{"formula": "a-Al2O3 with a surface OH coverage of 7.2 per nm²", "case": "reaction HfCp2Cl2 → Hf(C5H5)2Cl* + Cl* (HfCp2Cl2 = dichlorobis(cyclopentadienyl)hafnium), 1.11 nm² cell", "xc": "HSE06-D3(BJ)//r2SCAN+rVV10", "remark": "not checked against measurements; one patch of a glass that a learned potential made; the product isn't quite the equation's; the slab has a lower form", "reaction energy with the products still adsorbed, referenced to the separated reactants [eV]": -1.64}
{"formula": "splitting of chemisorbed MoOCl4 into adsorbed MoOCl3 and a chlorine adatom on Si-terminated Mo5Si3(110)", "xc": "optB88-vdW//rev-vdW-DF2", "remark": "this method puts whole depositions too far uphill; a bond is so stretched that an adsorbate may be little more than its pieces", "ΔE_r (each adsorbed species calculated separately) [eV]": -1.22}
{"formula": "the reaction CHCHCHC* + O* → CCHCHC* + OH* on Rh(211)", "xc": "rev-vdW-DF2", "remark": "not checked against measurements", "ΔE_r (each adsorbed species calculated separately) [eV]": -0.22}
{"formula": "glassy SiO2", "case": "reaction Si-O + HCl → Si-Cl + H-O of one molecule with one Si-O bond, at one 1.62 Å bond picked for a low transition state, with the attacked Si bonded to 4 O, and the leaving O to 2 Si at an angle of 128° to the bond", "xc": "r2SCAN+rVV10", "remark": "this method missed its lab check on reaction energies; a learned potential made the glass", "Δ_rE relative to the infinitely separated molecule and glass, negative if exoergic [eV]": 0.57}
{"formula": "reaction Ru(EtCp)2* + O* → Ru(EtCp)* + cyclo[C(CH2CH3)(O)CHCHCHCH]* on Ru(0001)", "xc": "optB88-vdW//rev-vdW-DF2", "remark": "this method puts whole depositions too far uphill", "ΔE_r (each adsorbed species calculated separately) [eV]": -0.78}
{"formula": "Si-rich a-SiN:H with 13 at.% H (Si52N56H16 model)", "case": "reaction Si-H + H2O → Si-OH + H2 of one molecule with one Si-H bond, at one 1.49 Å bond picked for a low transition state, with the attacked Si bonded to 1 H, 2 N and 1 Si, and the leaving H to 1 Si", "xc": "rev-vdW-DF2 on r2SCAN+rVV10 geometries", "remark": "the same calculation in r2SCAN+rVV10 missed its lab check on reaction energies; the glass is a bond-switching model", "ΔE_r (free gas + empty glass → reacted glass + free gaseous byproduct, < 0 if favorable) [eV]": -1.14}
{"formula": "bare W(110)", "case": "reaction Si(nPr)Cl3 → SiC3H7* + Cl* + Cl* + Cl* (Si(nPr)Cl3 = trichloro(propyl)silane), 1.13 nm² cell", "xc": "r2SCAN+rVV10", "remark": "not checked against measurements", "ΔE, separated reactants → adsorbed products, annealed surface [eV]": -5.73}
{"formula": "Al–F bond scission of AlF* to Al* + F* over Ir(111)", "xc": "optB88-vdW//rev-vdW-DF2", "remark": "this method puts whole depositions too far uphill", "ΔE_r (each adsorbed species calculated separately) [eV]": 2.37}
{"formula": "the reaction CH3NH* → CH3N* + H* on Al/Rh-terminated RhAl(110)", "xc": "rev-vdW-DF2", "remark": "not checked against measurements", "ΔE_r (each adsorbed species calculated separately) [eV]": -0.23}
{"formula": "Pt(111) with its terrace covered by 0.9 Br per nm²", "case": "etch step *Pt + *Br → PtBr(g) (the Pt is an adatom, and takes Br from the terrace), 1.07 nm² cell", "xc": "r2SCAN+rVV10", "remark": "not checked against measurements; another form of the site takes a further ligand with no barrier; its electronic state is in doubt; the open-shell product is less sure", "overall reaction energy to the desorbed products [eV]": 4.37}
{"formula": "the reaction Al(iPr-amd)I2* → Al(iPr-amd)I* + I* on Al/Co-terminated CoAl(110)", "case": "iPr-amd: N,N'-diisopropylacetamidinate", "xc": "optB88-vdW//rev-vdW-DF2", "remark": "this method puts whole depositions too far uphill; an adsorbate has partly split; a bond is so stretched that an adsorbate may be little more than its pieces", "ΔE_r (each adsorbed species calculated separately) [eV]": -0.31}
{"formula": "the reaction SiBrI* → SiBr* + I* on Si-terminated hexagonal MoSi2(10-11)", "xc": "rev-vdW-DF2", "remark": "not checked against measurements; the surface itself rearranges", "ΔE_r (each adsorbed species calculated separately) [eV]": -0.58}
{"formula": "a-Si3N4 with an areal density of 4.3 per nm² for NH2 and 4.3 per nm² for NH", "case": "reaction N-H* + MoO2Cl2 → N-MoO2Cl* + HCl at a full inhibitor layer of butylamine (bound by BuNH2 → C4H11N*; 1.7 per nm²), less one molecule per cell,, 1.16 nm² cell", "xc": "optB88-vdW//r2SCAN+rVV10", "remark": "not checked against measurements; its edge-sharing tetrahedra may be unusually reactive; one patch of a glass that a learned potential made; the slab has a lower form", "net reaction energy with reactants and products at infinite separation [eV]": -0.65}
{"formula": "RuAl(110) with 6.0 Cl per nm² on the terrace", "case": "etch step *AlCl + *Cl → AlCl2(g) (the Al is an adatom, and takes Cl from the terrace), 1.00 nm² cell", "xc": "RPBE//r2SCAN+rVV10", "remark": "not checked against measurements; its electronic state is in doubt; r2SCAN+rVV10's magnetism here may be an artefact", "ΔE_rxn (to adsorbed products) [eV]": -0.02}
{"formula": "the reaction Ni(iPr-dad)* → Ni* + iPr-dad* on Ni/Si-terminated NiSi(111)", "case": "iPr-dad: 1,4-diisopropyl-1,4-diazabutadiene", "xc": "RPBE//rev-vdW-DF2", "remark": "this method puts whole depositions too far uphill; the surface itself rearranges", "ΔE_r (each adsorbed species calculated separately) [eV]": -0.43}
{"formula": "*SiFI2 → *SiFI + *I on C54-TiSi2(111) (Si-terminated)", "xc": "RPBE//rev-vdW-DF2", "remark": "not checked against measurements", "ΔE_r (each adsorbed species calculated separately) [eV]": -0.10}
{"formula": "RuCl2(CO)3* → RuCl(CO)3* + Cl* step on ruthenium/silicon-terminated CsCl-type RuSi(110)", "xc": "optB88-vdW//rev-vdW-DF2", "remark": "this method puts whole depositions too far uphill", "ΔE_r (each adsorbed species calculated separately) [eV]": -0.14}
{"formula": "*Mo(N(CH3)2)4 → *Mo(CH3NCH2)(N(CH3)2)3 + *H over Si/Mo(110) (Si precoverage 14.3 atoms/nm²)", "case": "1.75 nm² cell", "xc": "r2SCAN+rVV10//rev-vdW-DF2", "remark": "this method puts whole depositions too far uphill; includes a transfer of charge that depends on the cell, and is probably overstated; an adsorbed state may be short-lived; the surface itself rearranges", "ΔE_r (each adsorbed species calculated separately) [eV]": -1.76}
{"formula": "the reaction SiI* → I* + Si* on Si-terminated IrSi(011) (axes b < a < c)", "xc": "optB88-vdW//rev-vdW-DF2", "remark": "not checked against measurements; an adsorbate has partly split", "ΔE_r (each adsorbed species calculated separately) [eV]": -0.14}
{"formula": "the reaction AlCl2I* → AlClI* + Cl* on Al/Ir-terminated IrAl(110)", "xc": "rev-vdW-DF2", "remark": "this method puts whole depositions too far uphill", "ΔE_r (each adsorbed species calculated separately) [eV]": 0.34}
{"formula": "otherwise H-covered Ge(001)-2×1", "case": "reaction Cl* + H* → HCl(g) (recombinative desorption; both atoms leave one Ge atom) with both atoms from the first of two neighbouring top atoms that aren't dimerised (GeH-Cl and GeH-H), 2.56 nm² cell", "xc": "ωB97M-V//r2SCAN+rVV10 with a CCSD(T) cluster correction", "remark": "not checked against measurements", "reaction energy with products at infinite separation [eV]": 1.62, "reaction energy with products still adsorbed [eV]": 1.48, "desorption energy of the gaseous product [eV]": 0.14}
{"formula": "Si(100)-(2×1), with one H on each dimer atom", "case": "etch step H(g) → H (on the site's own Si), with the surface's Ge-Si (the named bond) parted (the first reaction of H• near the Si-Ge back bond of (*Ge)(*Si)(*SiH)SiH; Ge in place of one of the site's Si neighbours), 1.18 nm² cell", "xc": "rev-vdW-DF2//r2SCAN+rVV10", "remark": "not checked against measurements", "reaction energy with the separated reactants as the zero of energy [eV]": -1.24}
{"formula": "amorphous Ta2O5 with 4.7 OH per nm²", "case": "reaction O-H* + HfCl4 → O-HfCl3* + HCl at a full inhibitor layer of butanethiol (bound by BuSH + OH* → C4H9S* + H2O; 3.1 per nm²), 1.27 nm² cell", "xc": "HSE06-D3(BJ)//r2SCAN+rVV10", "remark": "not checked against measurements; one patch of a glass that a learned potential made; the slab has a lower form", "net reaction energy with reactants and products at infinite separation [eV]": -0.86}
{"formula": "N(CH3)2 ligand loss from Mo(N(CH3)2)(NH)* to give Mo(NH)* and N(CH3)2* on the Mo/N-terminated β-Mo2N(001) surface", "xc": "rev-vdW-DF2", "remark": "this method puts whole depositions too far uphill; the program warned about an electronic state", "ΔE_r (each adsorbed species calculated separately) [eV]": 1.16}